Computed values

We ran DD-PBE0 on a-InGaZnO4 (cooled at 3 K/ps) with interstitial O (at a site where it rests at charge 0 as a peroxide ion, with O bonded to Ga at 1.98 Å, In at 2.39 Å, In at 2.48 Å, and O bonded to Zn at 2.09 Å, Zn at 2.12 Å, Ga at 2.13 Å) (remark: a learned potential made the glass; not checked against measurements, and a related check on crystals missed; a single hole may be bound too weakly; one site in one model; includes a lasting rearrangement of the glass) and found that its effective correlation energy U_eff is -0.95 eV.
We ran optB88-vdW//r2SCAN+rVV10 on the reaction O-H* + MoCl5 → O-MoCl4* + HCl at a full inhibitor layer of bis(dimethylamino)dimethylsilane (bound by SiMe2(NMe2)2 + H* → SiC4H12N* + C2H7N; 2.1 per nm²) on a-SiO2 slab with 4.1 surface OH per nm² (surface cell area 1.45 nm²) (remark: not checked against measurements; one patch of a glass that a learned potential made; the slab has a lower form) and found that its ΔETS (vs. separated reactants) is 0.13 eV, its reaction barrier from the adsorbed state is 1.16 eV, its inhibitor-induced shift in transition-state energy (inhibited minus uninhibited surface, each at its best site) is 0.75 eV, its reaction energy from the separated reactants to the adsorbed products is 0.07 eV and its reaction energy from the separated reactants to the separated products is 0.10 eV.
When one W atom filling a single Ta vacancy 4.2 Å beneath the Si-terminated (10-12) facet of TaSi2 is calculated with r2SCAN+rVV10 on rescaled rev-vdW-DF2 geometries (remark: the same calculation in rev-vdW-DF2 missed its lab check on pure metals), the substitution energy E_sub (W on the Ta site, elemental solid reference states) is 0.65 eV.
When polar orthorhombic (Pca21) ZrO2 with Sr on 6.25% of the cation sites and Mo on 6.25% of the cation sites (stress-free, one quasi-random Zr28Sr2Mo2O64 cell, single domain, axis 1 the long one and 3 along the polarization as counted from fluorite) is calculated with r2SCAN+rVV10 (remark: not checked against measurements; functionals disagree widely), the stress-form piezoelectric constant (e33) is -2.82 C m⁻².
We ran r2SCAN+rVV10 on the band of the antisymmetric Ge-H stretch of GeH3 bonded to Ge (2 modes per cell) at the reacting site after the step GeH4(g) → GeH3* + H* (at neighbouring atoms of two dimers in one row (bare Si and bare Ge)) on clean, 2×1-reconstructed (001) face of silicon (2.4 nm² surface cell) (remark: not checked against measurements; this method's intensities are noisy on Si and Ge, and weak ones by twofold or more; the product may have lower forms) and found that its per-cell infrared absorption intensity for light polarized normal to the surface is 10 km/mol.
When oxygen interstitial at a coherent twin boundary (CTB) lying on (10-12) in Ru (P63/mmc, hexagonal) is calculated with r²SCAN, the Bader charge of O at the lowest-energy site in the fault is -0.99 e, the nearest-neighbor distance of O at the most stable fault site is 1.962 Å, the Bader charge of O far from the fault is -0.98 e, the O nearest-neighbour distance far from the fault plane is 1.883 Å and the ΔV_rel at a site remote from the fault plane is 10.8 Å³.
When wurtzite Al0.83Sc0.17N containing 2.08 at.% lutetium relative to total cations (fully relaxed, single Al39Sc8LuN48 SQS) is calculated with LDA (remark: the same calculation in r2SCAN+rVV10 missed its lab check), the piezoelectric coupling coefficient kt^2 is 14.6 %.
We ran harmonic transition-state theory on rev-vdW-DF2 on the reaction Al(CH3)F* → Al(CH3)* + F* on Al-terminated Al3Ta(110) (remark: this method missed its lab check on barriers) and found that its lg(k_fwd/s⁻¹) at 200 °C is 6.5, its lg(k_fwd/s⁻¹) at 300 °C is 7.8, its lg(k_fwd/s⁻¹) at 400 °C is 8.8 and its log10 of the site-normalized backward rate constant in s⁻¹ at unit coverages, 300 °C is 13.1.
When acac transfer from adsorbed Al(acac)Cl2 to the Al/Sc-terminated Al3Sc(111) surface to leave adsorbed AlCl2 (acac: acetylacetonate) is calculated with rev-vdW-DF2, the breaking Al-C bond distance at the TS is 2.87 Å, the imaginary frequency of the transition state (magnitude, rigid slab) is 197 cm-1, the q_ads(TS), net Bader charge is -2.20 e and the zero-point energy correction to the forward activation energy is -0.04 eV.
When adsorbed TiCl4 on Si–Ti-terminated C54-TiSi2(131) (lattice constants ordered a < b < c) is calculated with detailed balance with unit sticking on rev-vdW-DF2 (remark: this method missed its lab check on binding energies), the desorption rate constant at 200 °C, log10(k/s⁻¹) is -16.9, the desorption rate constant at 300 °C, log10(k/s⁻¹) is -11.0 and the desorption rate constant at 400 °C, log10(k/s⁻¹) is -6.9.
We ran LDA on P21/c HfO2 with 18.8% of the cations replaced by Sc, charge-balanced by O vacancies at 4.69% site concentration (fully relaxed, single Hf26Sc6O61 SQS) (remark: not checked against measurements) and found that its average high-frequency dielectric constant ε∞ is 4.85.
We ran PBEsol ΔSCF on r2SCAN+rVV10 geometries on a surface Al atom (bonded to 8 Al, and to O of the adsorbate; 0.2 Å above the adsorbate-free surface's top heavy atom) beside the adsorbed product of the step MoO2Cl2 → MoO2Cl* + Cl* on uncovered (111) face of aluminum (at a coverage of 0.91/nm²) (remark: its lab check passed, but had no case like this; not fully relaxed in its magnetic state; the product may have lower forms) and found that its Fermi-referenced Al 2p3/2 XPS binding energy calibrated to a single measured peak is 72.88 eV and its ΔBE(Al 2p3/2) vs. the substrate peak is 0.24 eV.
We ran PBE0-D3(BJ)/SMD//B3LYP-D4 on Si–Si bond cleavage by water in the presence of aqueous F⁻ in the Si model cluster SiH2(SiH3)-SiH3 (direct mechanism with no adduct intermediate, 3 additional explicit waters, etchant concentration 1 mol/L) (remark: this method missed its lab check; rough, as its top isn't a saddle) and found that its overall free-energy barrier ΔG‡ (25 °C, largest climb from the reactants or any earlier minimum) is 114.4 kJ mol⁻¹ and its log10(k_Eyring/s⁻¹) per bond at 25 °C with 1 mol/L etchant is -7.3.
We ran PBEsol on a single Mo atom adsorbed on graphene (remark: the same calculation in r2SCAN+rVV10 missed its lab check on barriers; assumes that the spin changes freely along the path; functionals disagree on its spin) and found that its minimum activation energy for surface diffusion by hopping is 0.430 eV.
We ran ωB97X-D3(BJ) on gaseous ZrBr⁺ (triplet, cation of: zirconium monobromide) and found that its stockholder (Hirshfeld) charge on Zr is 0.99 e, its stockholder (Hirshfeld) charge on Br is 0.01 e, its Zr Hirshfeld spin population is 1.98 and its Br Hirshfeld spin population is 0.02.
We ran RPBE//rev-vdW-DF2 on AlHCl* → AlH* + Cl* on W(110) and found that its intrinsic activation energy of the surface step, from the adsorbed reactant is 0.91 eV.
When an In atom (neighbours O at 2.07, 2.07, 2.12, 2.16 and 2.23 Å; nearest metal In at 3.07 Å; 2.5 Å from the defect) at an O vacancy (charge +2; the missing O was bonded to 2 In, 1 Ga and 1 Zn; nearest metals Zn at 2.1 Å, In at 2.5 Å, In at 2.5 Å, Ga at 2.7 Å and In at 3.5 Å) in amorphous indium gallium zinc oxide with an atomic ratio of In:Ga:Zn = 3:1:1 is calculated with HSE06 ΔSCF on r2SCAN geometries (remark: not checked against measurements; a learned potential made the glass; includes a lasting rearrangement of the glass; without the cell's charged background, about 0.2 eV higher per unit of positive charge), the In 3d core-level binding energy shift relative to the In average in the defect-free film is 0.12 eV.
We ran r²SCAN on the 13 O atoms (those within 4 Å of the defect) at an O vacancy holding one H (charge -1; as H on metal; the missing O was bonded to 2 Ga and 1 Zn; nearest metals Ga at 1.8 Å, Zn at 1.9 Å, Ga at 2.7 Å, Ga at 3.1 Å and Ga at 3.4 Å) in amorphous indium gallium zinc oxide with an atomic ratio of In:Ga:Zn = 1:1:4 (remark: not checked against measurements; a learned potential made the glass; it may ionize in a larger cell; metals trap two of the electrons, and in HSE06 such forms are almost never as stable as charge +1; without the cell's charged background, about 0.2 eV higher per unit of positive charge) and found that its average initial-state O 1s BE shift vs. the same atoms in the defect-free cell is -0.09 eV.
We ran harmonic transition-state theory on rev-vdW-DF2 on the reaction Ti(CH3CH(CH2)CH3)CpCl2* + H* → TiCpCl2* + CH3CH(CH3)CH3* on Al-terminated Al3Ti(110) (remark: this method missed its lab check on barriers) and found that its log10 of the forward rate constant in site⁻¹ s⁻¹ at 200 °C and unit coverages is 4.7, its log10 of the forward rate constant in site⁻¹ s⁻¹ at 300 °C and unit coverages is 6.2, its log10 of the forward rate constant in site⁻¹ s⁻¹ at 400 °C and unit coverages is 7.2 and its log10 of the site-normalized backward rate constant in s⁻¹ at unit coverages, 300 °C is -6.0.
We ran transition-state theory on optB88-vdW//r2SCAN+rVV10 on the reaction N-H* + SiMe3(NMe2) → N-SiMe3* + HNMe2 (SiMe3(NMe2) = (dimethylamino)trimethylsilane) on amorphous Si3N4 with F and NH surface densities of 4.3 and 4.3 nm⁻², respectively (at a gas pressure of 10 Pa, in a 1.16 nm² simulation cell) (remark: r2SCAN+rVV10 missed its lab check on sticking probabilities; its edge-sharing tetrahedra may be unusually reactive; one patch of a glass that a learned potential made; the slab has a lower form) and found that its log10 of the site-normalised net rate (s⁻¹) at 150 °C, parallel reactions not considered is -6.5, its log10 of the site-normalised net rate (s⁻¹) at 250 °C, parallel reactions not considered is -5.7, its log10 of the site-normalised net rate (s⁻¹) at 350 °C, parallel reactions not considered is -5.1 and its log10 of the site-normalised net rate (s⁻¹) at 450 °C, parallel reactions not considered is -4.7.
When the reaction [C4H9O3P]H* + RuO4 → [C4H9O3P]ORuO2(OH)* at a full inhibitor layer of butylphosphonic acid (bound by BuPO3H2 → PC4H10O3* + ½ H2; 5.6 per nm²) on pristine TiN(100) (surface cell area 1.78 nm²) is calculated with optB88-vdW//r2SCAN+rVV10 (remark: not checked against measurements; an unconfirmed saddle; its electronic state is in doubt; the adsorbed precursor is ionized, so this holds only at about one per cell), the reaction barrier from the adsorbed state is 1.45 eV.
When iPrOH adsorbed on a free monolayer of h-BN (undissociated, 0.74 molecules/nm²) is calculated with rev-vdW-DF2//r2SCAN+rVV10 (remark: not checked against measurements), the energy of adsorption, negative when adsorption is favorable is -0.29 eV.
We ran LAK + Boltzmann transport with a constant mean free path on Pb2P3O10 (Cm) (r2SCAN structure, axes c < a < b) (remark: the same calculation in r2SCAN missed its lab check; a component's sign depends on the scattering that is assumed; so anisotropic that a polycrystal's value can lie far from the mean) and found that its direction-averaged ordinary low-field Hall coefficient RH at 295 K (negative for electrons) is 5.14 ×10⁻¹⁰ m³/C.
When the conversion of surface-bound RhCl3 and BH2 into surface-bound RhCl2 and BH2Cl on Rh(111) is calculated with rev-vdW-DF2, the breaking Rh-Cl bond distance at the TS is 2.78 Å, the d(Cl–B) at the transition state for the incipient bond is 2.42 Å, the imaginary frequency of the transition state (magnitude, rigid slab) is 131 cm-1, the q_ads(TS), net Bader charge is -0.67 e and the zero-point energy correction to the forward activation energy is 0.00 eV.
We ran r²SCAN on the 11 non-hydroxyl O atoms (those within 4 Å of the defect) at interstitial H (charge -1; as a hydroxyl; nearest metals Zn at 2.3 Å, Ga at 2.5 Å, In at 2.7 Å, In at 2.7 Å and In at 2.7 Å) in amorphous indium gallium zinc oxide with an atomic ratio of In:Ga:Zn = 3:2:1 (remark: not checked against measurements; a learned potential made the glass; it may ionize in a larger cell; metals trap two of the electrons, and in HSE06 such forms are almost never as stable as charge +1; includes a lasting rearrangement of the glass; without the cell's charged background, about 0.2 eV higher per unit of positive charge) and found that its average initial-state O 1s BE shift vs. the same atoms in the defect-free cell is -0.15 eV.
We ran one-shot HSE06 on r2SCAN+rVV10 orbitals and geometries on a free-standing (010) film of 2 cation layers cut from polar orthorhombic (Pca21) Hf0.5Zr0.5O2 (polar axis c, Hf and Zr in alternate planes, in-plane lattice relaxed, with areas as cut, bare) (remark: not checked against measurements) and found that its bulk energy difference ΔE, parent phase minus monoclinic (P21/c) phase is 66.1 meV per cation.
When a 6-atom copper nucleus on the clean monoclinic HfO2(-111) surface (no reaction with the surface) is calculated with rev-vdW-DF2 (remark: the same calculation in r2SCAN+rVV10 missed its lab check), the energy of the heaped or upright form less the flat-lying form is 0.35 eV.
When Mn on La's site in hexagonal La2O3 (P-3m1) (net spin 1 μB at charge +3 and 2 μB at charge +2) is calculated with DD-r2SCAN (remark: the spin is unsure; may be a broken-symmetry spin state; such values missed their lab check), the E(q = +3, Req of q = +2) − E(q = +3, Req of q = +3) is 1.08 eV, the Huang–Rhys factor on the q = +3 potential energy surface, starting from the q = +2 structure is 39, the effective phonon energy ħΩ in charge state +3, along the +3/+2 configuration coordinate is 23 meV, the E(q = +2, Req of q = +3) − E(q = +2, Req of q = +2) is 1.19 eV, the Huang–Rhys factor on the q = +2 potential energy surface, starting from the q = +3 structure is 40 and the effective phonon energy ħΩ in charge state +2, along the +3/+2 configuration coordinate is 25 meV.
We ran r2SCAN-D4//ωB97X-D3(BJ) on gaseous Rh(PH3) (name: (phosphine)rhodium) (remark: not checked against measurements) and found that its vertical ionization energy is 7.00 eV, its first adiabatic ionization energy is 6.88 eV and its vertical EA is 0.43 eV.
When the loss of CO from RhH(CO)2 to give RhH(CO) in the gas phase is calculated with r2SCAN-D4//ωB97X-D3(BJ) (remark: not checked against measurements), the energy required to break the bond at T = 0 K is 1.87 eV.
We ran PBEsol + Boltzmann transport with a constant mean free path on SrCu (P63/mmc) (r2SCAN structure) (remark: not checked against measurements; without dispersion, so weakly bound layers or chains may lie too far apart) and found that its transverse orbital magnetoresistance Δρ/ρ at Bλ = 100 T nm (averaged over three axes) is 3.0 %, its transverse orbital magnetoresistance Δρ/ρ at Bλ = 1000 T nm (averaged over three axes) is 74 %, its relative resistivity change from orbital motion in a longitudinal magnetic field, averaged over three axes at Bℓ = 100 T nm is 1.1 % and its relative resistivity change from orbital motion in a longitudinal magnetic field, averaged over three axes at Bℓ = 1000 T nm is 22 %.
When thermally driven ALD of Ir on Ir(111) with iridium 2,4-pentanedionate, Ir(C5H7O2)3, followed by N2O (doses: 10 Pa for 2 s then 100 Pa for 10 s, with 5 s purges, acac: acetylacetonate) is calculated with a mean-field microkinetic model on RPBE//rev-vdW-DF2 (worse than guessing on published processes) (remark: this model missed its lab check; the model has no sink for the precursor's carbon, so any that stays limits growth; etching; that may be false, as this functional puts deposition too far uphill; etching may be this functional's error), the net Ir atom uptake per ALD cycle at 400 °C is -0.83 atoms/nm².